Computed values

Within rev-vdW-DF2, the band of the scissor of NH2 bonded to Si (3 modes per cell) at the reacting site before the step N-H* + Hf(NEtMe)4 → N-Hf(NEtMe)3* + HNEtMe on α-cristobalite SiO2(101) with a surface NH2 density of 4.9 nm⁻² (A_cell = 1.6 nm²) (remark: such values missed their lab check in r2SCAN+rVV10; one of several forms of this termination) is found to have a harmonic wavenumber (intensity-weighted mean) of 1529 cm-1. The band of the antisymmetric stretch of H bonded to B and Ge (mixed with the symmetric stretch of H bonded to B and Ge; one mode per cell) at the reacting site after the step B2H6(g) → BH3* + BH3(g) (at the two atoms of one dimer (bare Ge and bare Ge)) on otherwise H-covered Si(001)-2×1, with its top layer of Ge (2.4 nm² cell) was studied in r2SCAN+rVV10 (remark: the product may have lower forms), where its harmonic wavenumber equals 1333 cm-1 and its harmonic wavenumber with D in place of H equals 947 cm-1.